Relaxed structures from a DFT study of a neutral Ga atom on In's site in clean InP(111)A-2×2

They can include metastable forms and reference structures, such as a clean host or a free molecule. Learned potentials proposed many of the starting structures, and made any amorphous part.

A slab (GaH9In56P60), relaxed in r2SCAN+rVV10 with the first 33 atoms held:
126
Lattice="14.4172 0 0 7.2086 12.4857 0 0 0 27.5" pbc="T T F"
H 12.014 0 6
H 1.201 2.081 6
H 8.41 2.081 6
H 4.806 4.162 6
H 8.41 6.243 6
H 15.619 6.243 6
H 12.014 8.324 6
H 8.41 10.405 6
H 15.619 10.405 6
P 4.806 0 7.43
P 12.014 0 7.43
P 1.201 2.081 7.43
P 8.41 2.081 7.43
P 4.806 4.162 7.43
P 12.014 4.162 7.43
P 8.41 6.243 7.43
P 15.619 6.243 7.43
P 4.806 8.324 7.43
P 12.014 8.324 7.43
P 8.41 10.405 7.43
P 15.619 10.405 7.43
In 0 0 8.28
In 7.209 0 8.28
In 3.604 2.081 8.28
In 10.813 2.081 8.28
In 7.209 4.162 8.28
In 14.417 4.162 8.28
In 3.604 6.243 8.28
In 10.813 6.243 8.28
In 7.209 8.324 8.28
In 14.417 8.324 8.28
In 10.813 10.405 8.28
In 18.022 10.405 8.28
P 0 -0.001 10.806
P 10.789 2.036 10.832
P 3.577 2.126 10.831
P 7.208 4.162 10.805
P 14.466 4.162 10.834
P 17.994 6.198 10.831
P 10.789 6.288 10.832
P 7.259 8.326 10.833
P 14.418 8.325 10.806
P 10.789 10.363 10.832
P 17.997 10.446 10.832
P 14.467 12.484 10.833
In 2.426 0.001 11.645
In 5.993 2.059 11.64
In 13.205 2.099 11.645
In 9.636 4.162 11.638
In 13.205 6.224 11.645
In 5.993 6.264 11.64
In 16.844 8.323 11.645
In 13.203 10.424 11.649
In 20.412 10.386 11.649
In 2.402 4.162 11.781
In 9.613 8.327 11.777
In 16.821 12.483 11.777
P 2.408 0.002 14.202
P 6 2.076 14.196
P 13.216 2.08 14.204
P 9.617 4.162 14.195
P 6 6.248 14.196
P 13.216 6.244 14.204
P 16.825 8.322 14.202
P 13.21 10.403 14.208
P 20.419 10.407 14.208
P 2.405 4.162 14.304
P 9.612 8.33 14.299
P 16.821 12.48 14.299
In 12.028 0.004 15.088
In 1.195 2.065 15.078
In 8.399 2.093 15.052
In 4.827 4.162 15.073
In 12.018 4.162 15.075
In 8.399 6.23 15.052
In 15.612 6.258 15.078
In 4.806 8.326 15.09
In 12.028 8.32 15.088
In 8.4 10.425 15.073
In 15.608 10.384 15.073
In 12.015 12.484 15.09
P 12.002 0.012 17.639
P 1.21 2.08 17.626
P 8.399 2.073 17.593
P 4.82 4.162 17.621
P 12.023 4.162 17.623
P 15.627 6.243 17.626
P 8.399 6.251 17.593
P 12.002 8.311 17.639
P 19.223 8.328 17.642
P 8.405 10.419 17.619
P 15.613 10.39 17.619
P 12.015 12.481 17.642
In 7.231 4.162 18.436
In 14.41 0.011 18.464
In 3.607 2.101 18.521
In 10.778 2.089 18.504
In 14.443 4.162 18.517
In 3.607 6.221 18.521
In 10.779 6.234 18.504
In 7.233 8.333 18.511
In 14.41 8.313 18.465
In 10.795 10.386 18.524
In 18.003 10.422 18.524
In 14.442 12.476 18.511
P 7.356 4.163 21.038
P 14.393 0.029 21.068
P 10.584 1.995 21.09
P 3.518 2.35 21.104
Ga 9.78 4.161 21.111
P 14.699 4.163 21.101
P 3.518 5.973 21.104
P 10.585 6.327 21.09
P 7.533 8.349 21.09
P 14.394 8.296 21.068
P 10.656 10.168 21.107
P 17.866 10.641 21.107
P 14.74 12.462 21.09
In 2.582 0.029 21.207
In 5.993 1.94 21.189
In 13.077 2.268 21.194
In 13.077 6.056 21.194
In 5.993 6.384 21.189
In 17 8.294 21.207
In 5.916 10.249 21.198
In 13.124 10.56 21.198

A slab (GaH9In56P60), relaxed in r2SCAN+rVV10 with the first 33 atoms held:
126
Lattice="14.4172 0 0 7.2086 12.4857 0 0 0 27.5" pbc="T T F"
H 12.014 0 6
H 1.201 2.081 6
H 8.41 2.081 6
H 4.806 4.162 6
H 8.41 6.243 6
H 15.619 6.243 6
H 12.014 8.324 6
H 8.41 10.405 6
H 15.619 10.405 6
P 4.806 0 7.43
P 12.014 0 7.43
P 1.201 2.081 7.43
P 8.41 2.081 7.43
P 4.806 4.162 7.43
P 12.014 4.162 7.43
P 8.41 6.243 7.43
P 15.619 6.243 7.43
P 4.806 8.324 7.43
P 12.014 8.324 7.43
P 8.41 10.405 7.43
P 15.619 10.405 7.43
In 0 0 8.28
In 7.209 0 8.28
In 3.604 2.081 8.28
In 10.813 2.081 8.28
In 7.209 4.162 8.28
In 14.417 4.162 8.28
In 3.604 6.243 8.28
In 10.813 6.243 8.28
In 7.209 8.324 8.28
In 14.417 8.324 8.28
In 10.813 10.405 8.28
In 18.022 10.405 8.28
P 0.003 0 10.806
P 7.258 -0.001 10.832
P 10.787 2.037 10.83
P 3.586 2.124 10.835
P 7.207 4.165 10.806
P 14.469 4.162 10.832
P 3.578 6.2 10.831
P 10.787 6.288 10.831
P 7.255 8.33 10.835
P 14.415 8.32 10.808
P 10.788 10.361 10.831
P 17.996 10.447 10.832
In 2.431 0.001 11.644
In 13.205 2.101 11.638
In 9.634 4.162 11.638
In 13.201 6.218 11.649
In 5.994 6.267 11.644
In 16.842 8.323 11.644
In 13.204 10.423 11.644
In 6.003 2.061 11.653
In 20.41 10.391 11.653
In 9.611 -0.001 11.773
In 2.405 4.161 11.776
In 9.61 8.325 11.776
P 2.414 -0.001 14.202
P 6.021 2.077 14.215
P 13.216 2.083 14.193
P 9.613 4.163 14.193
P 13.207 6.227 14.21
P 6.001 6.252 14.202
P 16.823 8.321 14.202
P 13.212 10.406 14.202
P 20.414 10.415 14.215
P 2.406 4.161 14.298
P 9.609 8.326 14.298
P 16.818 12.482 14.292
In 4.813 0.001 15.092
In 12.021 0.017 15.087
In 1.194 2.064 15.062
In 8.421 2.095 15.087
In 12.005 4.145 15.092
In 4.828 4.161 15.068
In 8.399 6.227 15.062
In 15.607 6.255 15.068
In 12.031 8.319 15.068
In 19.221 8.331 15.092
In 8.399 10.423 15.068
In 15.609 10.388 15.069
P 4.839 0.005 17.646
P 11.947 0.121 17.637
P 1.204 2.075 17.607
P 8.549 2.083 17.637
P 11.954 4.057 17.649
P 4.83 4.157 17.614
P 8.404 6.242 17.607
P 15.604 6.227 17.614
P 12.008 8.303 17.614
P 19.212 8.355 17.646
P 8.395 10.423 17.614
P 15.615 10.399 17.615
In 14.377 0.016 18.436
Ga 10.814 2.082 18.444
In 7.243 4.134 18.436
In 7.283 0.023 18.515
In 3.597 2.099 18.508
In 14.408 4.14 18.495
In 3.594 6.224 18.504
In 10.8 6.223 18.496
In 7.229 8.326 18.508
In 14.414 8.317 18.45
In 10.802 10.386 18.504
In 18.005 10.479 18.515
P 10.657 1.812 20.822
P 7.202 4.148 21.041
P 21.616 12.474 21.041
In 13.105 2.216 21.104
P 3.451 2.329 21.092
In 9.783 4.133 21.104
P 14.694 4.141 21.081
P 3.454 5.981 21.086
P 10.657 6.471 21.081
P 7.502 8.315 21.092
P 14.411 8.314 21.052
P 10.661 10.144 21.085
P 17.869 10.656 21.103
P 14.712 12.479 21.103
In 5.909 1.91 21.186
In 13.118 6.073 21.179
In 5.916 6.389 21.18
In 16.999 8.318 21.183
In 5.91 10.234 21.186
In 13.122 10.556 21.183
In 9.783 12.479 21.18

A slab (GaH9In56P60), relaxed in r2SCAN+rVV10 with the first 33 atoms held:
126
Lattice="14.4172 0 0 7.2086 12.4857 0 0 0 27.5" pbc="T T F"
H 12.014 0 6
H 1.201 2.081 6
H 8.41 2.081 6
H 4.806 4.162 6
H 8.41 6.243 6
H 15.619 6.243 6
H 12.014 8.324 6
H 8.41 10.405 6
H 15.619 10.405 6
P 4.806 0 7.43
P 12.014 0 7.43
P 1.201 2.081 7.43
P 8.41 2.081 7.43
P 4.806 4.162 7.43
P 12.014 4.162 7.43
P 8.41 6.243 7.43
P 15.619 6.243 7.43
P 4.806 8.324 7.43
P 12.014 8.324 7.43
P 8.41 10.405 7.43
P 15.619 10.405 7.43
In 0 0 8.28
In 7.209 0 8.28
In 3.604 2.081 8.28
In 10.813 2.081 8.28
In 7.209 4.162 8.28
In 14.417 4.162 8.28
In 3.604 6.243 8.28
In 10.813 6.243 8.28
In 7.209 8.324 8.28
In 14.417 8.324 8.28
In 10.813 10.405 8.28
In 18.022 10.405 8.28
P 0 0 10.805
P 10.789 2.037 10.831
P 3.578 2.123 10.831
P 7.208 4.162 10.804
P 14.475 4.162 10.834
P 17.995 6.2 10.831
P 10.789 6.287 10.831
P 7.259 8.325 10.831
P 14.417 8.324 10.805
P 10.784 10.355 10.834
P 17.993 10.454 10.834
P 14.467 12.484 10.831
In 5.995 2.059 11.638
In 13.206 2.103 11.642
In 9.636 4.162 11.638
In 13.207 6.221 11.642
In 5.995 6.264 11.638
In 16.844 8.327 11.642
In 13.201 10.424 11.642
In 20.41 10.385 11.642
In 9.635 12.483 11.643
In 9.608 0.006 11.787
In 2.41 4.162 11.787
In 9.608 8.317 11.787
P 6.003 2.075 14.192
P 13.218 2.085 14.199
P 9.619 4.162 14.193
P 6.004 6.249 14.192
P 13.218 6.239 14.199
P 16.823 8.328 14.2
P 13.211 10.405 14.199
P 20.42 10.405 14.199
P 9.614 12.482 14.2
P 9.603 0.015 14.313
P 2.42 4.162 14.313
P 9.603 8.308 14.313
In 12.029 0.004 15.069
In 1.197 2.066 15.069
In 8.39 2.116 15.084
In 4.846 4.162 15.084
In 12.016 4.162 15.08
In 8.39 6.207 15.084
In 15.615 6.257 15.069
In 4.805 8.325 15.08
In 12.029 8.32 15.069
In 8.399 10.415 15.069
In 15.608 10.393 15.069
In 12.014 12.484 15.08
P 12.002 0.019 17.615
P 1.224 2.082 17.615
P 8.34 2.202 17.634
P 4.946 4.161 17.634
P 12.019 4.162 17.631
P 8.34 6.121 17.634
P 15.642 6.241 17.615
P 12.002 8.305 17.615
P 19.221 8.327 17.631
P 8.4 10.384 17.615
P 15.609 10.425 17.615
P 12.012 12.482 17.631
In 0 0 18.443
Ga 7.209 4.161 18.397
In 14.417 8.324 18.443
In 7.233 0.044 18.497
In 3.631 2.123 18.497
In 10.763 2.082 18.497
In 14.446 4.161 18.509
In 3.631 6.199 18.497
In 10.763 6.241 18.497
In 7.233 8.279 18.497
In 10.799 10.379 18.509
In 18.007 10.429 18.508
P 7.208 4.163 20.8
P 14.416 0.001 21.048
P 14.416 8.325 21.048
P 7.509 0.012 21.081
P 10.652 1.827 21.081
In 5.925 1.937 21.134
P 3.465 2.345 21.081
In 9.777 4.161 21.134
P 14.7 4.162 21.093
P 3.464 5.978 21.082
In 5.924 6.387 21.134
P 10.653 6.495 21.081
P 7.509 8.313 21.081
P 10.671 10.16 21.093
P 17.881 10.648 21.093
In 2.586 0.01 21.179
In 13.114 2.235 21.179
In 13.114 6.089 21.179
In 17.004 8.312 21.18
In 5.925 10.239 21.179
In 13.133 10.57 21.179

A slab (GaH9In56P60), relaxed in r2SCAN+rVV10 with the first 33 atoms held:
126
Lattice="14.4172 0 0 7.2086 12.4857 0 0 0 27.5" pbc="T T F"
H 12.014 0 6
H 1.201 2.081 6
H 8.41 2.081 6
H 4.806 4.162 6
H 8.41 6.243 6
H 15.619 6.243 6
H 12.014 8.324 6
H 8.41 10.405 6
H 15.619 10.405 6
P 4.806 0 7.43
P 12.014 0 7.43
P 1.201 2.081 7.43
P 8.41 2.081 7.43
P 4.806 4.162 7.43
P 12.014 4.162 7.43
P 8.41 6.243 7.43
P 15.619 6.243 7.43
P 4.806 8.324 7.43
P 12.014 8.324 7.43
P 8.41 10.405 7.43
P 15.619 10.405 7.43
In 0 0 8.28
In 7.209 0 8.28
In 3.604 2.081 8.28
In 10.813 2.081 8.28
In 7.209 4.162 8.28
In 14.417 4.162 8.28
In 3.604 6.243 8.28
In 10.813 6.243 8.28
In 7.209 8.324 8.28
In 14.417 8.324 8.28
In 10.813 10.405 8.28
In 18.022 10.405 8.28
P 0.005 0 10.804
P 10.789 2.036 10.829
P 3.603 2.123 10.842
P 7.207 4.164 10.804
P 14.473 4.16 10.829
P 17.994 6.203 10.829
P 10.777 6.264 10.842
P 7.257 8.328 10.829
P 14.414 8.32 10.804
P 10.786 10.356 10.829
P 17.987 10.464 10.84
P 14.468 12.483 10.829
In 2.433 0.002 11.638
In 13.206 2.101 11.636
In 13.199 6.217 11.638
In 5.994 6.266 11.636
In 16.842 8.33 11.639
In 13.203 10.423 11.636
In 20.408 10.388 11.639
In 6.023 2.06 11.67
In 9.621 4.138 11.67
In 9.601 0.018 11.798
In 2.41 4.158 11.771
In 9.612 8.316 11.771
P 2.431 0.003 14.194
P 6.147 2.077 14.239
P 13.217 2.085 14.19
P 9.545 4.039 14.239
P 13.198 6.22 14.194
P 6.002 6.251 14.19
P 16.815 8.348 14.195
P 13.211 10.406 14.19
P 20.406 10.421 14.194
P 9.542 0.121 14.329
P 2.428 4.158 14.292
P 9.602 8.3 14.291
In 4.842 0.02 15.071
In 11.994 0.023 15.053
In 1.199 2.066 15.055
Ga 8.404 2.092 15.051
In 4.861 4.142 15.053
In 11.979 4.14 15.071
In 8.4 6.185 15.053
In 15.61 6.258 15.053
In 12.029 8.318 15.055
In 19.22 8.33 15.074
In 8.401 10.419 15.053
In 15.609 10.433 15.053
P 8.409 2.083 17.439
P 4.802 0.005 17.619
P 12.014 -0.001 17.595
P 15.615 2.08 17.6
P 4.805 4.161 17.594
P 12.012 4.168 17.619
P 8.411 6.243 17.594
P 15.618 6.244 17.598
P 12.017 8.326 17.6
P 19.221 8.327 17.626
P 8.41 10.406 17.598
P 15.619 10.405 17.595
In 7.241 0.026 18.442
In 14.415 -0.001 18.43
In 10.775 2.066 18.442
In 7.221 4.14 18.379
In 14.419 8.325 18.43
In 3.59 2.103 18.496
In 14.437 4.162 18.494
In 3.594 6.223 18.493
In 10.801 6.266 18.496
In 7.231 8.323 18.493
In 10.803 10.388 18.494
In 18.008 10.428 18.5
P 7.523 0.019 21.025
P 10.64 1.818 21.025
P 7.214 4.152 20.986
P 14.42 8.326 21.037
P 21.622 12.484 21.038
In 13.104 2.229 21.147
P 3.459 2.337 21.08
P 14.697 4.153 21.079
P 3.46 5.982 21.076
P 10.663 6.496 21.08
P 7.507 8.319 21.076
P 10.681 10.157 21.078
In 13.144 10.575 21.146
P 17.877 10.655 21.084
In 2.581 0.001 21.175
In 5.919 1.923 21.151
In 9.791 4.159 21.151
In 13.124 6.089 21.175
In 5.923 6.389 21.154
In 17.004 8.318 21.176
In 5.92 10.242 21.176
